Calculated properties

Task: estimate the DFT (r2SCAN) result for CaZn11Si in C2/m.
Answer: Im ε_inter at ħω = 0.5 eV 98, Im ε_inter at ħω = 0.75 eV 85, Im ε_inter at ħω = 1 eV 78, Im ε_inter at ħω = 1.25 eV 64, Im ε_inter at ħω = 1.5 eV 51 and Im ε_inter at ħω = 2 eV 37

Task: estimate the DFT (r2SCAN) result for Y3NiPt8 in Cm.
Answer: shortest Pt–Pt distance 2.65 Å, NN Ni–Pt separation 2.75 Å, NN Y–Ni separation 2.82 Å and NN Y–Pt separation 2.88 Å